Computed values

Calculations on a neutral N vacancy in Na3Mo8N12 [C2/m] (under nitrogen-rich conditions) with DFT (r2SCAN) yield an E_f of 1.3 eV.
Calculations on NaSr2Y2Os6Si6 [I4/mmm] with DFT (r2SCAN) yield a bulk modulus K of 53 GPa.
With DFT (r2SCAN), we obtain for ThB2C [R-3m] a formation enthalpy of -0.6 eV per atom.
Calculations on BaLuAuSe3 [Cmcm] with DFT (r2SCAN) yield a r2SCAN high-frequency relative permittivity of 7.27.
With DFT (r2SCAN), we obtain for a (010) slab of Sr7Nb2O12 [P2/c] a surface energy per unit area of 0.8 J/m^2.
With DFT (r2SCAN), we obtain for Ba4CrTiS8 [Pmc21] a volume of 27 Å3/atom.
Calculations on Li3Sr2CuSi2O8 [P2] with the study of doping limits (r2SCAN, against HSE06's band edges) yield an n-type pinning energy below the CBM of 3.61 eV.
With DFT (r2SCAN), we obtain for Ti2Mo4CoAl [R-3m] a bulk modulus K of 189 GPa.
Calculations on Mg3Pd4Sb [Im-3m] with DFT (r2SCAN) yield a net magnetic moment μ of 0.0 μ_B/atom.
With DFT (r2SCAN), we obtain for the (201) surface of NiIr3Si2 [P-4m2] (no spin) a surface energy per unit area of 2.3 J/m^2.
With DFT (r2SCAN), we obtain for CeHf7O16 [P-1] an elastic shear modulus of 85 GPa and a Young's modulus (Y) of 224 GPa.
Calculations on CrMo7S14 [R3] with r2SCAN+rVV10, with faces that a learned potential relaxed and DFT didn't yield a nanoparticle formation energy ΔE_f at a size of 5 nm, using slab models relaxed only with a machine-learned interatomic potential of -0.762 eV per atom.
Calculations on Pd2ZnAl [Fm-3m] with DFT (r2SCAN) yield a volume of 14 Å3/atom.
With r2SCAN+rVV10, we obtain for TlRaBiTeO6 [F-43m] a formation enthalpy of -1.6 eV per atom.
Calculations on Mo5O2S8 [Cmcm] with hybrid DFT (HSE06) yield a theoretical band-gap energy of 1.6 eV.
Calculations on Hf3Be5Tl [R-3m] with r2SCAN+rVV10 yield a crystal density of 9.64 g/cm³, a decomposition energy (negative if stable) of 92 meV atom⁻¹, a cohesive energy of 4.78 eV per atom and a DOS(E_F) of 0.46 per eV per atom.